DFT results

BaO7Si2Zn2 in Cmcm
functional: r2SCAN meta-GGA
average Bader volume of Ba: 26.4 Å^3
average Bader volume of Zn: 10.5 Å^3
average Bader volume of Si: 2.9 Å^3
average Bader volume of O: 16.5 Å^3

GaNi9Zr2 in P4/mmm
functional: r2SCAN meta-GGA
average Bader volume of Zr: 11.9 Å^3
average Bader volume of Ni: 12.4 Å^3
average Bader volume of Ga: 11.2 Å^3

F4H7N2Sc in C2
functional: r²SCAN+rVV10
average Bader volume of Sc: 8.2 Å^3
average Bader volume of N: 14.9 Å^3
average Bader volume of H: 2.7 Å^3
average Bader volume of F: 15.5 Å^3

C16H6Cl2N4 in P21/c
functional: r²SCAN+rVV10
average Bader volume of C: 9.1 Å^3
average Bader volume of H: 6.1 Å^3
average Bader volume of N: 16.3 Å^3
average Bader volume of Cl: 29.1 Å^3

AgBiSr in P63/mmc
functional: r²SCAN+rVV10
average Bader volume of Sr: 20.8 Å^3
average Bader volume of Ag: 27.0 Å^3
average Bader volume of Bi: 40.9 Å^3

NaPaS3 in R-3
functional: r²SCAN+rVV10
average Bader volume of Na: 9.9 Å^3
average Bader volume of Pa: 18.8 Å^3
average Bader volume of S: 33.6 Å^3

BaPb3 in R-3m
functional: r2SCAN meta-GGA
average Bader volume of Ba: 29.2 Å^3
average Bader volume of Pb: 35.9 Å^3

BiCsSe2 in R-3m
functional: r²SCAN+rVV10
average Bader volume of Cs: 37.6 Å^3
average Bader volume of Bi: 24.3 Å^3
average Bader volume of Se: 36.1 Å^3

La3AgSn3 in C2/m
functional: r2SCAN meta-GGA
average Bader volume of La: 26.1 Å^3
average Bader volume of Ag: 24.7 Å^3
average Bader volume of Sn: 35.1 Å^3

Cu5Mg8Y5 in Pmma
functional: r2SCAN meta-GGA
average Bader volume of Y: 18.5 Å^3
average Bader volume of Mg: 13.4 Å^3
average Bader volume of Cu: 37.8 Å^3

InIrTb in P-62m
functional: r2SCAN meta-GGA
average Bader volume of Tb: 16.8 Å^3
average Bader volume of Ir: 27.0 Å^3
average Bader volume of In: 20.0 Å^3

wurtzite lithium bromide
functional: r2SCAN meta-GGA
average Bader volume of Li: 3.9 Å^3
average Bader volume of Br: 45.8 Å^3

Ag2Mg2Y in P-3m1
functional: r2SCAN meta-GGA
average Bader volume of Y: 18.2 Å^3
average Bader volume of Mg: 9.4 Å^3
average Bader volume of Ag: 39.4 Å^3

MgCr2F12 in P-1
functional: r²SCAN+U+rVV10
average Bader volume of Mg: 4.5 Å^3
average Bader volume of Cr: 5.8 Å^3
average Bader volume of F: 13.3 Å^3

BaNi2Sb2 in I4/mmm
functional: r2SCAN meta-GGA
average Bader volume of Ba: 26.3 Å^3
average Bader volume of Ni: 15.9 Å^3
average Bader volume of Sb: 28.3 Å^3

ADP (monoammonium phosphate) in I-42d
functional: r2SCAN meta-GGA
average Bader volume of N: 16.7 Å^3
average Bader volume of H: 2.1 Å^3
average Bader volume of P: 2.9 Å^3
average Bader volume of O: 17.4 Å^3

Nb2O13Te4 in P-1
functional: r2SCAN meta-GGA
average Bader volume of Nb: 9.1 Å^3
average Bader volume of Te: 17.2 Å^3
average Bader volume of O: 14.8 Å^3

SrMoO3 in C2/m
functional: r²SCAN+U
average Bader volume of Sr: 15.9 Å^3
average Bader volume of Mo: 10.2 Å^3
average Bader volume of O: 12.7 Å^3

CuLaMgPd in R3m
functional: r2SCAN meta-GGA
average Bader volume of La: 24.0 Å^3
average Bader volume of Mg: 7.6 Å^3
average Bader volume of Pd: 30.2 Å^3
average Bader volume of Cu: 24.3 Å^3

Ge2RuZr2 in C2/m
functional: r2SCAN meta-GGA
average Bader volume of Zr: 15.4 Å^3
average Bader volume of Ru: 19.1 Å^3
average Bader volume of Ge: 19.6 Å^3

Mg2ZrGa in P4/mmm
functional: r2SCAN meta-GGA
average Bader volume of Mg: 7.2 Å^3
average Bader volume of Zr: 25.4 Å^3
average Bader volume of Ga: 33.2 Å^3

CoCu in P3m1
functional: r2SCAN meta-GGA
average Bader volume of Co: 10.9 Å^3
average Bader volume of Cu: 11.3 Å^3

CsDySiS4 in P212121
functional: r²SCAN+rVV10
average Bader volume of Cs: 38.0 Å^3
average Bader volume of Dy: 15.8 Å^3
average Bader volume of Si: 5.3 Å^3
average Bader volume of S: 31.2 Å^3

CaK2PaSe4 in P2/m
functional: r²SCAN+rVV10
average Bader volume of K: 21.5 Å^3
average Bader volume of Ca: 14.0 Å^3
average Bader volume of Pa: 21.7 Å^3
average Bader volume of Se: 39.7 Å^3